Mg2SnSiO6 (space group R3, rhombohedral) was studied in PBE+U, where its average volume per atom equals 10.3 A^3/atom.
ordered inverse spinel magnesium orthotitanate was studied in rigid-ion Morse (force field), where its average volume per atom equals 11.0 A^3/atom.
nickel disilicide (NiSi2) (space group Fm-3m, cubic) (+2% axial strain in the [111] direction) was studied in GFN1-xTB (tight binding), where its energy relative to the unstrained structure equals 0.120 meV atom⁻¹ and its uniaxial normal stress (compression negative) equals 0.344 GPa.
Cu3Al5 (space group Pm, monoclinic) (+2% axial strain in the [100] direction) was studied in DFT (PBEsol), where its DOS near EF (about ±0.2 eV) equals 0.316 states/eV per atom.
Within DFT (PBE), mercuric sulfate (HgSO4) (space group F-43m, cubic) (under 2 GPa pressure) is found to have an a of 8.405 Å, a density ρ of 3.318 g/cm^3, an avg. NN distance rNN of 1.588 Å, a shortest Hg–neighbor distance in the first coordination shell of 2.167 Å, a longest Hg–neighbour distance in the first coordination sphere of 2.167 Å and a volume change of -3.491 %. As measured, HgSO4 (Pmn21) at ambient pressure has a density of 6.47 g/cm³.
Within SevenNet-l3i5 (machine-learned potential), Mg3CdZn4O8 (space group Pm) (+1% uniaxial strain along [001]) is found to have an average volume per atom of 12.9 A^3/atom.
Ti3VSi3Ge (space group Pm, monoclinic) ((010) in-plane biaxial strain of +2%) was studied in DFT (PBEsol), where its computed electronic band gap equals 0.00 eV.
ordered Hf0.75Zr0.25O2 (space group Amm2, orthorhombic) (sheared by +1.12% between the [010] and [100] axes) was studied in DFT (PBEsol) (remark: doubtful), where its harmonic mean of the directional hole effective masses equals 1.213 m0.
hcp scandium (space group P63/mmc, hexagonal) was studied in DFT (PBE), where its softest optical mode frequency at q = 0 (negative if unstable) equals 134.0 cm-1.
Within SevenNet-0 (machine-learned potential), Mg2SnSiP4 (space group I-4, tetragonal) is found to have an incompressibility of 64 GPa.
Within MEAM (force field), NiPd (space group P-3m1, trigonal) (-0.75% axial strain in the [1-100] direction) is found to have an energy relative to the unstrained structure of 0.474 meV atom⁻¹ and a uniaxial normal stress (compression negative) of -1.548 GPa.
ordered PbS0.25Se0.75 (space group P4/mmm, tetragonal) was studied in GFN1-xTB (tight binding), where its average volume per atom equals 25.3 A^3/atom.
LiInSe2 (space group P3m1) was studied in DFT (PBEsol), where its density ρ equals 4.523 g/cm^3, its avg. NN distance rNN equals 2.516 Å, its a equals 4.172 Å, its length of lattice vector c equals 6.810 Å and its ⟨dNN⟩ (Se site, 4-fold coordination) equals 2.573 Å. Measurements on LiInSe2 (orthorhombic, Pna21) find a density of 4.47 g/cm³.
Within DFT (PBE), ordered Ga0.5Al0.5Sb (space group R3m, rhombohedral) is found to have an average volume per atom of 30.2 A^3/atom.
Within SevenNet-l3i5 (machine-learned potential), WRuIr2O8 (space group Pmmm, orthorhombic) ((001) in-plane biaxial strain of -3%) is found to have an energy relative to the unstrained structure of 35.77 meV atom⁻¹ and a mean biaxial stress (tension positive) of -18.21 GPa.
Within DFT (PBE), La2CoNbS6 (space group P4/mmm) is found to have a DOS near EF (about ±0.2 eV) of 0.679 states/eV per atom and an electron spin polarization in an energy window around EF of 3.97 %.
Within SevenNet-0 (machine-learned potential), hcp iron ((10-10) in-plane biaxial strain of +0.75%) is found to have an energy relative to the unstrained structure of 0.690 meV atom⁻¹ and a mean biaxial stress (tension positive) of 1.308 GPa.
Within EAM (force field), fcc titanium is found to have an incompressibility of 99 GPa. In the lab, Ti (P63/mmc) shows a bulk modulus of 105.1 GPa (300 K).
Within HSE06 hybrid DFT, La2LuAlO6 (space group R-3, rhombohedral) is found to have a computed Eg (direct) of 6.387 eV.
Within DFT-LDA, Hf2ZrTiO8 (space group Cm) is found to have an average volume per atom of 10.1 A^3/atom.
InGaAl3P5 (space group Imm2, orthorhombic) was studied in PET-MAD-S 1.6 (machine-learned potential), where its polycrystalline shear modulus in the Voigt-Reuss-Hill approximation equals 43.87 GPa and its Young's modulus (Voigt–Reuss–Hill average) equals 110.5 GPa.
Be2AlN2Cl (space group P-6m2, hexagonal) was studied in DFT (PBEsol) (remark: doubtful), where its me* equals 0.55 m0.
Within PBE+D3, LiAg2Al (space group Fm-3m, cubic) (remark: without LO-TO splitting) is found to have a top zone-centre optical mode of 366 cm-1.
ZrMoN2 (space group P-3m1) was studied in DFT (PBE), where its DOS near EF (about ±0.2 eV) equals 0.315 states/eV per atom and its ⟨vF⟩ equals 3.593 10⁵ m/s.